Simulation summary

Within r²SCAN, a (10-10)-oriented hexagonal Mg3 Pt1 Si2 Y3 surface (P-62m) (12.4 Å thin film) is found to have a work function φ of 2.88 eV.

Within r²SCAN, a slab model of the (110) surface of Mn1 Ta1 Ti1 (about 11 Å thick, with vanadium in place of the outermost manganese) is found to have a work function φ of 4.88 eV.